Y2Ni3Si5 (Ibam) by DFT (r2SCAN) → n(Y 4d) per atom summed over filled states 2.4, EF-referenced center of mass of the occupied Y 4d partial DOS -3.30 eV, n(Ni 3d) per atom summed over filled states 8.9, EF-referenced center of mass of the occupied Ni 3d partial DOS -2.84 eV, n(Si 3p) per atom summed over filled states 2.9, EF-referenced center of mass of the occupied Si 3p partial DOS -4.29 eV
Ag5S2F2 (C2/m, monoclinic) by DFT (r2SCAN) → CIELAB lightness 48, CIE a* -2, CIE b* -11, C*ab 11
PbZn2(BO3)2 (Pccn) by DFT (r2SCAN) → mean atoms-in-molecules (AIM) charge on Pb 1.44 e, mean atoms-in-molecules (AIM) charge on Zn 1.36 e, mean atoms-in-molecules (AIM) charge on B 2.41 e, mean atoms-in-molecules (AIM) charge on O -1.50 e
Cs2LiBaBr5 (Cmc21) by r2SCAN+rVV10 → electron density-of-states effective mass 1.1 mₑ, conduction band effective density of states Nc at 300 K 2.9e+19 cm^-3, spacing of the two lowest CBs 0.09 eV, mh* 13 mₑ, valence-band density-of-states effective mass 14 mₑ, effective density of states in the valence band at 300 K 1.3e+21 cm^-3
SrAl2Te4 (strontium aluminum telluride) (Cccm, orthorhombic) by r2SCAN+rVV10 shifted to the HSE06 gap → refractive index for 589 nm light polarised parallel to the a-axis 2.96, refractive index for 589 nm light polarised parallel to the b-axis 2.72, refractive index at 589 nm for light polarized along c 2.72
SrBi2FeO6 (strontium bismuth iron oxide) (R3, rhombohedral) by r2SCAN+U → 15 component of the elastic stiffness tensor in Voigt notation 4.5 GPa
As2Se3 (R-3m, rhombohedral) by r2SCAN+rVV10 → 11 component of the elastic stiffness tensor in Voigt notation 119 GPa, 12 component of the elastic stiffness tensor in Voigt notation 29.3 GPa, 13 component of the elastic stiffness tensor in Voigt notation 19.3 GPa, 33 component of the elastic stiffness tensor in Voigt notation 39.9 GPa, 44 component of the elastic stiffness tensor in Voigt notation 17.6 GPa, 14 component of the elastic stiffness tensor in Voigt notation -8.5 GPa
C14H15NO (Pc, monoclinic) by r2SCAN+rVV10 → volume 8.6 Å3/atom
Y-Pd-Al compound YPd5Al7 (Imm2, orthorhombic) by DFT (r2SCAN) → imaginary part of the interband dielectric function at 0.5 eV 119, imaginary part of the interband dielectric function at 0.75 eV 73, imaginary part of the interband dielectric function at 1 eV 42, imaginary part of the interband dielectric function at 1.25 eV 34, imaginary part of the interband dielectric function at 1.5 eV 24, imaginary part of the interband dielectric function at 2 eV 16
V-W-Ir compound VWIr3 (P-1, triclinic) by DFT (r2SCAN) → N(EF) 0.74 per eV per atom
NaPaI4 (sodium protactinium iodide) (C2/m, monoclinic) by r2SCAN+rVV10 → formation energy per atom -1.19 eV atom⁻¹
Ag2CuGeS4 (I-4, tetragonal) by DFT (r2SCAN) → unscreened plasma frequency 2.26 eV, Fermi-surface rms average of vF 2.12 ×10⁵ m/s, electrical resistivity times electron MFP 23.5 ×10⁻¹⁶ Ω m², minimum plasma frequency 2.11 eV, maximum Drude plasma frequency 2.33 eV, product of bulk resistivity and mean free path (ρ0λ) along the optimal axis 21.2 ×10⁻¹⁶ Ω m²
CsK3Cu2As2 (cesium potassium copper arsenide) (Pm, monoclinic) by r2SCAN+rVV10 shifted to the HSE06 gap → RI (long-wavelength limit) 2.50, optical permittivity ε_opt 6.27, n at 589 nm 3.05, long-wavelength birefringence 0.367, Δn(589 nm) 1.001, lowest photon energy with direct absorption coefficient α_dir ≥ 1 μm⁻¹ 1.93 eV
TlMnZrTe3 (thallium manganese zirconium telluride) (Cmcm, orthorhombic) by r2SCAN+rVV10 → shortest Mn–Te distance 2.67 Å, shortest Zr–Te distance 2.95 Å, shortest Tl–Te distance 3.47 Å
Sr2EuCu2NbO8 (I4/mcm, tetragonal) by DFT (r2SCAN) → conduction-band effective mass parallel to the ab plane 16 mₑ
C7H9CoNO7 (P-1, triclinic) by r2SCAN+U+rVV10 → electron band mass 11.00 mₑ